Calculated properties

With GGA-PBEsol, we obtain for beta-Co a magnetization M of 1.64 μ_B/atom. When it is measured, the saturation moment per atom is 1.7 μB (close-packed cubic).